crystal & system & theory & remark & result \\
\hline
aqueous Si–N bond cleavage by H2O, assisted by H3PO4, in the hydrogen-rich nitride or polysilazane cluster model SiH3-NHSiH3 & associative attack at 1 molar etchant, with 3 more water molecules included explicitly & LC-ωPBE-D3(BJ)/SMD//B3LYP-D4 & this method missed its lab check & Gibbs energy of the reactant complex relative to the separated reactants (25 °C) 31.0 kJ/mol; Gibbs energy of the first transition state relative to the separated reactants (Si-O forms, 25 °C) 48.9 kJ/mol; Gibbs energy of the intermediate relative to the separated reactants (adduct, 25 °C) 23.7 kJ/mol; Gibbs energy of the product complex relative to the separated reactants (25 °C) -17.7 kJ/mol \\
the aqueous cleavage of the Si-Si bond of SiHF2-SiH3 (a cluster model of silicon) by water & 3 further explicit waters, in pure water, associative path & ωB97M-V/SMD//B3LYP-D4 & this method missed its lab check & Gibbs energy of the reactant complex relative to the separated reactants (25 °C) 16.8 kJ/mol; Gibbs energy of the first transition state relative to the separated reactants (Si-O forms and 2 H transfers, 25 °C) 48.9 kJ/mol; Gibbs energy of the intermediate relative to the separated reactants (adduct, 25 °C) 24.6 kJ/mol; Gibbs energy of the second transition state relative to the separated reactants (Si-Si breaks and 3 H transfers, 25 °C) 84.0 kJ/mol; Gibbs energy of the product complex relative to the separated reactants (25 °C) -108.2 kJ/mol \\
aqueous-phase reaction of HF2⁻ with Ge(GeH3)2(OH)-GeH3 (Ge cluster model) that breaks the Ge-Ge bond & adduct-free direct pathway, 1 M etchant, 3 added explicit waters & r²SCAN-D4/SMD//B3LYP-D4 & this method missed its lab check & Gibbs energy of the reactant complex relative to the separated reactants (25 °C) 15.3 kJ/mol; Gibbs energy of the first transition state relative to the separated reactants (Ge-F forms and Ge-Ge breaks, 25 °C) 116.2 kJ/mol; Gibbs energy of the intermediate relative to the separated reactants (with the bond broken and a new group on the center, 25 °C) 110.7 kJ/mol; Gibbs energy of the second transition state relative to the separated reactants (3 H transfers, 25 °C) 114.3 kJ/mol; Gibbs energy of the product complex relative to the separated reactants (25 °C) 16.4 kJ/mol \\
reaction of the SiGe model cluster GeH2(SiH3)-SiH3 with two molecules of HF in water that breaks the Ge–Si bond & 1 M pre-complexed etchant, +3 explicit H2O, direct reaction, no adduct formed & LC-ωPBE-D3(BJ)/SMD//B3LYP-D4 & this method missed its lab check & Gibbs energy of the reactant complex relative to the separated reactants (25 °C) 29.1 kJ/mol; Gibbs energy of the transition state relative to the separated reactants (Ge-F forms, Ge-Si breaks and 4 H transfers, 25 °C) 188.5 kJ/mol; Gibbs energy of the product complex relative to the separated reactants (25 °C) 30.7 kJ/mol \\
aqueous cleavage of the Si-O bond of Si(OH)2-O in the ring Si(OH)2O(SiH2O)3 (a cluster model of SiO2) by H3PO4 & associative attack at 1 molar etchant, with 3 more water molecules included explicitly & ωB97M-V/SMD//B3LYP-D4 & this method missed its lab check & Gibbs energy of the reactant complex relative to the separated reactants (25 °C) 25.4 kJ/mol; Gibbs energy of the first transition state relative to the separated reactants (Si-O forms, 25 °C) 58.7 kJ/mol; Gibbs energy of the first intermediate relative to the separated reactants (adduct, 25 °C) 52.3 kJ/mol; Gibbs energy of the second transition state relative to the separated reactants (H transfer, 25 °C) 72.5 kJ/mol; Gibbs energy of the second intermediate relative to the separated reactants (adduct, 25 °C) 59.2 kJ/mol; Gibbs energy of the product complex relative to the separated reactants (25 °C) 28.5 kJ/mol \\
Si–C bond cleavage in the SiC or SiCO cluster model Si(OH)3-CH2SiH3 by OH⁻ in aqueous solution & associative attack at 1 molar etchant, with 6 more water molecules included explicitly & LC-ωPBE-D3(BJ)/SMD//B3LYP-D4 & this method missed its lab check & Gibbs energy of the reactant complex relative to the separated reactants (25 °C) -15.4 kJ/mol; Gibbs energy of the first transition state relative to the separated reactants (Si-O forms, 25 °C) 47.4 kJ/mol; Gibbs energy of the intermediate relative to the separated reactants (adduct, 25 °C) 32.6 kJ/mol; Gibbs energy of the second transition state relative to the separated reactants (Si-C breaks and H transfer, 25 °C) 109.1 kJ/mol; Gibbs energy of the product complex relative to the separated reactants (25 °C) -83.6 kJ/mol \\
aqueous cleavage of the Si-H bond of SiH-H on an edge of a ten-atom cage cut from silicon and capped with H, as on a (100) face (a cluster model of silicon) by HF2⁻ & associative attack at 1 molar etchant, with 3 more water molecules included explicitly & ωB97M-V/C-PCM//B3LYP-D4 & this method missed its lab check & Gibbs energy of the reactant complex relative to the separated reactants (25 °C) 37.1 kJ/mol; Gibbs energy of the intermediate relative to the separated reactants (adduct, 25 °C) 57.0 kJ/mol; Gibbs energy of the second transition state relative to the separated reactants (Si-H breaks and H transfer, 25 °C) 97.0 kJ/mol; Gibbs energy of the product complex relative to the separated reactants (25 °C) -44.5 kJ/mol \\
aqueous cleavage of the Si-N bond of Si(OH)2-NH in the ring Si(OH)2NH(SiH2NH)3 (a cluster model of silicon nitride) by HF with H3O⁺ & 1 M pre-complexed etchant, +3 explicit H2O, associative route & LC-ωPBE-D3(BJ)/SMD//B3LYP-D4 & this method missed its lab check & Gibbs energy of the reactant complex relative to the separated reactants (25 °C) 8.9 kJ/mol; Gibbs energy of the first transition state relative to the separated reactants (Si-F forms and H transfer, 25 °C) 27.7 kJ/mol; Gibbs energy of the intermediate relative to the separated reactants (adduct, 25 °C) -11.2 kJ/mol; Gibbs energy of the second transition state relative to the separated reactants (Si-N breaks, 25 °C) -0.8 kJ/mol; Gibbs energy of the product complex relative to the separated reactants (25 °C) -67.0 kJ/mol \\
aqueous cleavage of the Ge-Ge bond of Ge(GeH3)(OH)2-GeH3 (a cluster model of germanium) by F⁻ with NH4⁺ & 1 M pre-complexed etchant, +3 explicit H2O, associative route & LC-ωPBE-D3(BJ)/SMD//B3LYP-D4 & this method missed its lab check & Gibbs energy of the reactant complex relative to the separated reactants (25 °C) 20.8 kJ/mol; Gibbs energy of the first transition state relative to the separated reactants (Ge-F forms, 25 °C) 47.5 kJ/mol; Gibbs energy of the first intermediate relative to the separated reactants (adduct, 25 °C) 43.1 kJ/mol; Gibbs energy of the second transition state relative to the separated reactants (Ge-Ge breaks, 25 °C) 126.8 kJ/mol; Gibbs energy of the second intermediate relative to the separated reactants (with the bond broken and a new group on the center, 25 °C) 116.6 kJ/mol; Gibbs energy of the third transition state relative to the separated reactants (H transfer, 25 °C) 125.4 kJ/mol \\
aqueous cleavage of the Ga-O bond of Ga(OH)2(H2O)-OSn(OH)3 (a cluster model of an oxide of In, Ga, Zn or Sn, such as IGZO or ITO) by HF2⁻ & plus 3 explicit H2O, etchant conc. 1 M, route beginning with attachment of the incoming group to the metal & r²SCAN-D4/SMD//B3LYP-D4 & this method missed its lab check; includes the metal's uptake of water; the metal may hold too few waters; forms with a further bridge, which can be much lower, were left out & Gibbs energy of the reactant complex relative to the separated reactants (25 °C) -82.5 kJ/mol; Gibbs energy of the first transition state relative to the separated reactants (Ga-F forms and H transfer, 25 °C) -74.5 kJ/mol; Gibbs energy of the intermediate relative to the separated reactants (with the bond whole and a new group other than water on the metal, 25 °C) -94.7 kJ/mol; Gibbs energy of the second transition state relative to the separated reactants (Ga-O breaks, 25 °C) -77.3 kJ/mol; Gibbs energy of the product complex relative to the separated reactants (25 °C) -104.5 kJ/mol \\
aqueous oxidation of the Si-Ge bond of Si(GeH3)(OH)2-GeH3 (a cluster model of SiGe) by peracetic acid with HF & 3 additional explicit water molecules, 1 M preassociated etchant, stepwise oxidation & r²SCAN-D4/SMD//B3LYP-D4 & this method missed its lab check & Gibbs energy of the reactant complex relative to the separated reactants (25 °C) 5.9 kJ/mol; Gibbs energy of the first transition state relative to the separated reactants (Si-O forms and H transfer, 25 °C) 58.3 kJ/mol; Gibbs energy of the intermediate relative to the separated reactants (adduct, 25 °C) 41.2 kJ/mol; Gibbs energy of the second transition state relative to the separated reactants (Ge-O forms, Si-Ge breaks and O-O breaks, 25 °C) 46.3 kJ/mol; Gibbs energy of the product complex relative to the separated reactants (25 °C) -461.7 kJ/mol \\
aqueous cleavage of the Si-H bond of Si(SiH3)(PH2)(OH)-H (a cluster model of silicon with phosphorus) by F⁻ & associative attack at 1 molar etchant, with 3 more water molecules included explicitly & ωB97M-V/SMD//B3LYP-D4 & this method missed its lab check & Gibbs energy of the reactant complex relative to the separated reactants (25 °C) 20.2 kJ/mol; Gibbs energy of the first transition state relative to the separated reactants (Si-F forms, 25 °C) 40.8 kJ/mol; Gibbs energy of the first intermediate relative to the separated reactants (adduct, 25 °C) 24.0 kJ/mol; Gibbs energy of the second intermediate relative to the separated reactants (with the bond broken and a new group on the center, 25 °C) 81.7 kJ/mol; Gibbs energy of the third transition state relative to the separated reactants (2 H transfers, 25 °C) 81.9 kJ/mol; Gibbs energy of the product complex relative to the separated reactants (25 °C) -48.2 kJ/mol \\
HCl attack on a Hf(OH)3-OHf(OH)3 cluster representing HfO2 with Hf–O bond rupture in aqueous medium & extra explicit H2O: 3, etchant: 1 mol/L, preassociated, pathway: metal binds incoming ligand first & ωB97M-V/SMD//B3LYP-D4 & this method missed its lab check; includes the metal's uptake of water; the metal may hold too few waters; forms with a further bridge, which can be much lower, were left out & Gibbs energy of the reactant complex relative to the separated reactants (25 °C) -118.6 kJ/mol; Gibbs energy of the first transition state relative to the separated reactants (Hf-Cl forms, 25 °C) -107.7 kJ/mol; Gibbs energy of the intermediate relative to the separated reactants (with the bond whole and a new group other than water on the metal, 25 °C) -147.6 kJ/mol; Gibbs energy of the second transition state relative to the separated reactants (Hf-O breaks, 25 °C) -90.5 kJ/mol; Gibbs energy of the product complex relative to the separated reactants (25 °C) -98.2 kJ/mol \\
aqueous reaction Si(NHSiH3)3-NH2 + OH⁻ (Si–N scission, SiN_x cluster model) & associative attack at 1 molar etchant, with 3 more water molecules included explicitly & ωB97M-V/SMD//B3LYP-D4 & this method missed its lab check & Gibbs energy of the reactant complex relative to the separated reactants (25 °C) 29.4 kJ/mol; Gibbs energy of the first transition state relative to the separated reactants (Si-O forms, 25 °C) 53.7 kJ/mol; Gibbs energy of the first intermediate relative to the separated reactants (adduct, 25 °C) 29.8 kJ/mol; Gibbs energy of the second transition state relative to the separated reactants (H transfer, 25 °C) 33.7 kJ/mol; Gibbs energy of the second intermediate relative to the separated reactants (adduct, 25 °C) 15.2 kJ/mol; Gibbs energy of the product complex relative to the separated reactants (25 °C) -50.3 kJ/mol \\
the aqueous cleavage of the Zr-O bond of ZrF3-OZr(OH)3 (a cluster model of ZrO2) by HF & 3 further explicit waters, etchant at 1 mol/L, a path on which the metal first binds the new group & LC-ωPBE-D3(BJ)/SMD//B3LYP-D4 & this method missed its lab check; includes the metal's uptake of water; the metal may hold too few waters; forms with a further bridge, which can be much lower, were left out & Gibbs energy of the reactant complex relative to the separated reactants (25 °C) -84.7 kJ/mol; Gibbs energy of the first transition state relative to the separated reactants (Zr-F forms and H transfer, 25 °C) -58.6 kJ/mol; Gibbs energy of the intermediate relative to the separated reactants (with the bond whole and a new group other than water on the metal, 25 °C) -142.9 kJ/mol; Gibbs energy of the second transition state relative to the separated reactants (Zr-O breaks, 25 °C) -86.3 kJ/mol; Gibbs energy of the product complex relative to the separated reactants (25 °C) -95.4 kJ/mol \\
reaction of the Cl⁻ anion with Sn(OH)3–OSn(OH)3 (model compound for SnO2) that cleaves the Sn–O linkage in water & plus 3 explicit H2O, etchant conc. 1 M, route beginning with attachment of the incoming group to the metal & ωB97M-V/C-PCM//B3LYP-D4 & this method missed its lab check; includes the metal's uptake of water; the metal may hold too few waters; forms with a further bridge, which can be much lower, were left out & Gibbs energy of the reactant complex relative to the separated reactants (25 °C) -94.1 kJ/mol; Gibbs energy of the first transition state relative to the separated reactants (Sn-Cl forms, 25 °C) -73.8 kJ/mol; Gibbs energy of the intermediate relative to the separated reactants (with the bond whole and a new group other than water on the metal, 25 °C) -119.6 kJ/mol; Gibbs energy of the second transition state relative to the separated reactants (Sn-O breaks, 25 °C) -78.2 kJ/mol; Gibbs energy of the product complex relative to the separated reactants (25 °C) -78.1 kJ/mol \\